1. HgCd2Se3 [Cc], Sn on Se's site: a hydrogen-like model (on r2SCAN+rVV10's band mass) (remark: a hydrogen-like estimate) donor level below the CBM 0.01 eV, deepest defect energy level (above the VBM or below the CBM, whichever is closer) 0.02 eV
2. SiSeS [P21/c, #14], As_Si defect: r2SCAN+rVV10, against HSE06's band edges donor level below the CBM 2.43 eV, acceptor energy level EA measured from the top of the valence band 1.71 eV, deepest defect energy level (above the VBM or below the CBM, whichever is closer) 1.71 eV
3. delta′-strontium metasilicate, C_i defect: r2SCAN, against HSE06's band edges donor level below the CBM 3.01 eV, acceptor energy level EA measured from the top of the valence band 3.69 eV, deepest defect energy level (above the VBM or below the CBM, whichever is closer) 3.01 eV
4. Cd4Se3S [Pmn21, #31], K_i defect: a hydrogen-like model (on r2SCAN's band mass) (remark: a hydrogen-like estimate) donor level below the CBM 0.02 eV, deepest defect energy level (above the VBM or below the CBM, whichever is closer) 0.02 eV
5. In2CuAgTe2Se2 [C2, #5], Ni_i defect: r2SCAN+rVV10, against HSE06's band edges donor level below the CBM 0.20 eV, deepest defect energy level (above the VBM or below the CBM, whichever is closer) 0.20 eV
6. PdSi64 [P-43m, #215], Co_i defect: r2SCAN, against HSE06's band edges donor level below the CBM 0.38 eV, acceptor energy level EA measured from the top of the valence band 0.94 eV, deepest defect energy level (above the VBM or below the CBM, whichever is closer) 0.38 eV
7. In3Hg2Ag3Te8 [P-4, #81], Cu_i defect: a hydrogen-like model (on r2SCAN+rVV10's band mass) (remark: a hydrogen-like estimate) donor level below the CBM 0.01 eV, deepest defect energy level (above the VBM or below the CBM, whichever is closer) 0.01 eV
8. Ag2TeS3 [Cc, #9], H_i defect: r2SCAN, against HSE06's band edges donor level below the CBM 0.91 eV, deepest defect energy level (above the VBM or below the CBM, whichever is closer) 0.91 eV, acceptor energy level EA measured from the top of the valence band 1.36 eV, formation energy of H_i⁺ at the VBM 0.07 eV